platinum dialuminide (PtAl2) (Fm-3m, #225), CaF2 prototype, tensile axis ∥ [111], constant hydrostatic P = 8 GPa, other σ_ij relaxed, σ = ε = 0 under pressure alone by DFT-r2SCAN (remark: past the first instability in r2SCAN) → transverse strain (along [1-10], at 22.5% tensile strain) -7.8 %, transverse strain (along [1-10], at 25% tensile strain) -8.3 %, transverse strain (along [1-10], at 27.5% tensile strain) -8.8 %, transverse strain (along [1-10], at 30% tensile strain) -9.3 %, transverse strain (along [1-10], at 32.5% tensile strain) -9.7 %, transverse strain (along [1-10], at 35% tensile strain) -10.2 %
cadmium selenide (CdSe) (F-43m, #216), tensile loading in the [111] direction, uniaxial stress state by DFT-r2SCAN → transverse strain (perpendicular to the load and to [1-10], at 15% tensile strain) -3.3 %, transverse strain (perpendicular to the load and to [1-10], at 16.4% tensile strain) -3.3 %, transverse strain (perpendicular to the load and to [1-10], at 17.5% tensile strain) -3.3 %, transverse strain (perpendicular to the load and to [1-10], at 18.1% tensile strain) -3.1 %, transverse strain (perpendicular to the load and to [1-10], at 18.8% tensile strain) -3.0 %, transverse strain (perpendicular to the load and to [1-10], at 20% tensile strain) -2.6 %
BeTe (F-43m), in tension along [100], other stresses relaxed by DFT-r2SCAN → transverse strain (along [010], at 1% tensile strain) -0.3 %, transverse strain (along [010], at 2.5% tensile strain) -0.7 %, transverse strain (along [010], at 5% tensile strain) -1.2 %, transverse strain (along [010], at 7.5% tensile strain) -1.7 %, transverse strain (along [010], at 10% tensile strain) -2.1 %, transverse strain (along [010], at 12.5% tensile strain) -2.5 %
cadmium(II) sulfide (CdS) (F-43m, #216), tensile loading in the [100] direction, uniaxial stress state by DFT-r2SCAN → transverse strain (perpendicular to the load and to [010], at 15% tensile strain) -5.9 %, transverse strain (perpendicular to the load and to [010], at 17.5% tensile strain) -6.7 %, transverse strain (perpendicular to the load and to [010], at 20% tensile strain) -7.4 %, transverse strain (perpendicular to the load and to [010], at 22.5% tensile strain) -8.1 %
scandium mononitride (ScN) (Fm-3m, #225), tensile loading in the [111] direction, uniaxial stress state by DFT-r2SCAN (remark: past the first instability in r2SCAN) → transverse strain (perpendicular to the load and to [1-10], at 10% tensile strain) -1.1 %, transverse strain (perpendicular to the load and to [1-10], at 12.5% tensile strain) -1.2 %, transverse strain (perpendicular to the load and to [1-10], at 15% tensile strain) -1.3 %, transverse strain (perpendicular to the load and to [1-10], at 17.5% tensile strain) -1.3 %, transverse strain (perpendicular to the load and to [1-10], at 20% tensile strain) -1.3 %, transverse strain (perpendicular to the load and to [1-10], at 22.5% tensile strain) -1.2 %
titanium mononitride (TiN) (Fm-3m, #225), periodically ordered alloy containing 1 Si_N per 8 N lattice sites, neutral Ti8N7Si cell of symmetry Fm-3m, in tension along [100], other stresses relaxed by DFT-r2SCAN → transverse strain (along [010], at 15% tensile strain) -2.2 %, transverse strain (along [010], at 17.5% tensile strain) -2.5 %, transverse strain (along [010], at 20% tensile strain) -2.7 %
tantalum trialuminide (TaAl3) (I4/mmm, #139), D0₂₂ structure, uniaxial compression along [110], other stresses relaxed by DFT-r2SCAN (remark: past the first instability in r2SCAN) → transverse strain (along [001], at 26% compressive strain) 4.5 %, transverse strain (along [001], at 28% compressive strain) 4.9 %, transverse strain (along [001], at 30% compressive strain) 5.5 %
Os (P63/mmc), in tension along [2-1-10], other stresses relaxed by DFT-r2SCAN → transverse strain (along [0001], at 13.8% tensile strain) -3.2 %, transverse strain (along [0001], at 15% tensile strain) -3.6 %
copper (Cu) (Fm-3m, #225), periodically ordered alloy containing 1 Sc_Cu per 16 Cu lattice sites, neutral Cu15Sc cell of space group Im-3m, uniaxial tension along [110], other stress components relaxed by DFT-r2SCAN → transverse strain (perpendicular to the load and to [001], at 7.5% tensile strain) 2.1 %, transverse strain (perpendicular to the load and to [001], at 10% tensile strain) 4.1 %
boron arsenide (BAs) (F-43m, #216), [100] tensile test at a constant confining pressure of 4 GPa, other stresses relaxed, stress and strain measured from the hydrostatically compressed state by DFT-r2SCAN → transverse strain (along [010], at 30% tensile strain) -1.8 %, transverse strain (along [010], at 32.5% tensile strain) -2.1 %, transverse strain (along [010], at 35% tensile strain) -2.4 %, transverse strain (along [010], at 37.5% tensile strain) -3.1 %